[PBE force theorem, mean field] CrVBr4 (C2/c), transition: Néel: MFA Néel temperature from force-theorem Jij = 200 K